Simulation summary

With PBE, we obtain for KNaFe4As4 (space group Cmmm, orthorhombic) (spin polarization neglected) a theoretical density of 5.155 g/cm³ and an avg. NN distance rNN of 2.516 angstrom.